Calculated properties

Ca6Ag5Sb (space group Immm) was studied in DFT-r2SCAN, where its Drude plasma energy ħΩ_p equals 3.54 eV, its r.m.s. Fermi speed equals 5.18 ×10⁵ m/s, its ρ·λ equals 22.0 ×10⁻¹⁶ Ω m², its smallest intraband plasma frequency equals 2.84 eV, its largest principal value of ωp equals 3.92 eV and its resistivity scaling figure of merit ρλ for the best axis equals 18.4 ×10⁻¹⁶ Ω m². Within r2SCAN+rVV10, Ti2F13 (space group P-1) is found to have a Drude plasma energy ħΩ_p of 0.24 eV, a r.m.s. Fermi speed of 0.25 ×10⁵ m/s, a ρ·λ of 232 ×10⁻¹⁶ Ω m², a smallest intraband plasma frequency of 0.09 eV, a largest principal value of ωp of 0.33 eV and a resistivity scaling figure of merit ρλ for the best axis of 133 ×10⁻¹⁶ Ω m².